Q: What does r2SCAN+rVV10 give for the reaction C2H5* → H* + C2H4(g) (β-hydride elimination; the group's β H atom goes to a surface Ga atom that is two bonds from its site) at two bonded surface atoms (Ga-C2H5 and N-H) on GaN (101̄0) surface, otherwise clean (1.32 nm² cell)?
A: The H-Ga distance at the transition state (a bond that the reaction forms) is 1.58 Å, the C-H distance at the transition state (a bond that the reaction breaks) is 2.08 Å, the Ga-C distance at the transition state (a bond that the reaction breaks, shorter of two) is 2.21 Å, the Ga-C distance at the transition state (a bond that the reaction breaks, longer of two) is 2.98 Å and the lower bound on the transition state's imaginary frequency is 229 cm-1.